ordered Ge<sub>2.5</sub>Si<sub>0.5</sub>N<sub>4</sub> (space group R-3m), C replacing N (next to 4 Ge), 1/16 substitution by PBE => calculated gap between filled and empty levels 0.000 eV